{"formula": "[In(C₄H₄O₆)(H₂O)₄]⁺(aq) + H₂O(aq) ⇌ [In(C₄H₄O₆)(OH)(H₂O)₄](aq) + H⁺(aq)", "case": "ligand, in any protonation state: L-tartrate", "xc": "ωB97M-V/SMD//B3LYP-D4 with 12 explicit outer waters", "remark": "this method missed its lab check; the method's mean absolute error on like measurements is 1.6 log units", "acidity constant pK_a at 25 °C": 1.4, "standard Gibbs energy of reaction (Δ_rG°) at 25 °C [kJ/mol]": 8.0}
{"formula": "ionization equilibrium [Cd(HSO₄)(H₂O)₅]⁺ ⇌ H⁺ + [Cd(SO₄)(H₂O)₅] in aqueous media", "case": "ligand, in any protonation state: sulfate", "xc": "LC-ωPBE-D3(BJ)/SMD//B3LYP-D4 with no outer waters and a literature proton hydration energy", "remark": "the same calculation in ωB97M-V/SMD missed its lab check; the method's mean absolute error on like measurements is 4.1 log units", "acidity constant pK_a at 25 °C": -0.4}
{"formula": "solution-phase ionization [TaO(C₂H₄NO₂)(OH)₃]⁻ + H₂O ⇄ [TaO(C₂H₄NO₂)(OH)₄]²⁻ + H⁺ (solvent: water)", "case": "ligand, in any protonation state: glycinate", "xc": "ωB97M-V/SMD//B3LYP-D4 with no outer waters and a literature proton hydration energy", "remark": "this method missed its lab check; the method's mean absolute error on like measurements is 4.1 log units", "acidity constant pK_a at 25 °C": 15.2, "standard Gibbs energy of reaction (Δ_rG°) at 25 °C [kJ/mol]": 87.0}
{"formula": "ionization equilibrium [Fe(C₂HO₄)(H₂O)₄]⁺ ⇌ H⁺ + [Fe(C₂O₄)(H₂O)₄] in aqueous media", "case": "ligand, in any protonation state: oxalate", "xc": "LC-ωPBE-D3(BJ)/SMD//B3LYP-D4 with no outer waters and a literature proton hydration energy", "remark": "the same calculation in ωB97M-V/SMD missed its lab check; the method's mean absolute error on like measurements is 4.1 log units", "acidity constant pK_a at 25 °C": 1.6}
{"formula": "conversion of [Ca(SO₄)(H₂O)₇] to [Ca(SO₄)(OH)(H₂O)₅]⁻ in water by H⁺ dissociation coupled with H₂O elimination", "case": "ligand, in any protonation state: sulfate", "xc": "PBE0-D3(BJ)/SMD//B3LYP-D4 with no outer waters and a literature proton hydration energy", "remark": "the same calculation in ωB97M-V/SMD missed its lab check; the method's mean absolute error on like measurements is 4.1 log units", "acidity constant pK_a at 25 °C": 15.1}
{"formula": "ionization equilibrium [Fe(C₆H₅O₂)(H₂O)₄]⁺ ⇌ H⁺ + [Fe(C₆H₄O₂)(H₂O)₄] in aqueous media", "case": "ligand, in any protonation state: catecholate", "xc": "ωB97M-V/SMD//B3LYP-D4 with 12 explicit outer waters", "remark": "this method missed its lab check; the method's mean absolute error on like measurements is 1.6 log units", "acidity constant pK_a at 25 °C": 4.6, "standard Gibbs energy of reaction (Δ_rG°) at 25 °C [kJ/mol]": 26.3}
{"formula": "loss of H⁺ from [Sc(C₂H₅NO₂)(OH)(H₂O)₄]²⁺ to form [Sc(C₂H₄NO₂)(OH)(H₂O)₄]⁺ in aqueous solution", "case": "ligand, in any protonation state: glycinate", "xc": "ωB97M-V/SMD//B3LYP-D4 with 12 explicit outer waters", "remark": "this method missed its lab check; the method's mean absolute error on like measurements is 1.6 log units", "acidity constant pK_a at 25 °C": 4.8, "standard Gibbs energy of reaction (Δ_rG°) at 25 °C [kJ/mol]": 27.6}
{"formula": "ionization equilibrium [Cr(C₂O₄)(H₂O)₄]⁺ ⇌ H⁺ + [Cr(C₂O₄)(OH)(H₂O)₃] in aqueous media", "case": "ligand, in any protonation state: oxalate", "xc": "ωB97M-V/C-PCM//B3LYP-D4 with no outer waters and a literature proton hydration energy", "remark": "the same calculation in ωB97M-V/SMD missed its lab check", "acidity constant pK_a at 25 °C": -4.1}